First-principles data

At the r2SCAN level, GaSb, doped with 10^19.3 cm⁻³ Zn, grown at 500 °C with anion share 0.55 (remark: in holes, at the solubility limit) shows a doping limit in cm⁻³ (log10) of 20.62.